With DFT-PBEsol, we obtain for the (010) surface of orthorhombic PbCsBr$_{3}$ (Pnma) (9.1 Å thick film) a valence band maximum below the vacuum level of 5.89 eV. In experiments on PbCsBr3 (Pnma), the ionisation energy is 5.91 eV (film, UPS). Calculations on the (010) surface of ordered Ga$_{0.75}$Al$_{0.25}$N (Cm) (7.9 Å thick film) with DFT-PBEsol yield a valence band maximum below the vacuum level of 5.82 eV. Calculations on the (100) surface of HfTiO4 (C2) (9.7 Å film) with r²SCAN+rVV10 yield a valence band maximum below the vacuum level of 8.01 eV. With DFT (LDA), we obtain for the (001) surface of rock-salt PbTe (16.1 Å thick film) a valence band maximum below the vacuum level of 4.77 eV. As measured, PbTe (Fm-3m) has an ionisation energy of 4.9 eV (photoemission threshold). With DFT (r2SCAN), we obtain for the (11$\bar{2}$0) surface of InB$_{3}$P$_{2}$Sb$_{2}$ (R3m) (3.7 Å thick film) a valence band maximum below the vacuum level of 5.17 eV. Calculations on a 2D sheet of 1T-SnSe$_{2}$ (P$\bar{3}$m1) (layer number N = 1) with HSEsol yield a valence band maximum below the vacuum level of 6.54 eV. With HSE06@PBE, we obtain for the (010) surface of ordered Sn$_{0.5}$Ge$_{0.5}$O$_{2}$ (Cmmm) (9.8 Å thick film) a valence band maximum below the vacuum level of 8.51 eV. Calculations on the (010) surface of ordered Mg$_{0.5}$Zn$_{0.5}$O (C2/m) (7.5 Å thick film) with hybrid DFT (HSE06) yield a valence band maximum below the vacuum level of 5.57 eV. Calculations on the (11-20) surface of ZnSiN2 (R-3m) (7.1 Å film) with DFT-PBE yield a valence band maximum below the vacuum level of 4.52 eV. Calculations on a sheet of PbGeS3 with hybrid DFT (HSE06) yield a valence band maximum below the vacuum level of 6.40 eV. Calculations on a 2D sheet of Ga$_{10}$InAlTe$_{10}$Se$_{2}$ with PBEsol+D3 (remark: doubtful) yield a valence band maximum below the vacuum level of 5.04 eV. Calculations on a 2D sheet of ZrHf$_{2}$Se$_{6}$ (C2/m) (2-layer slab) with PBE+D3(BJ) yield a valence band maximum below the vacuum level of 5.44 eV.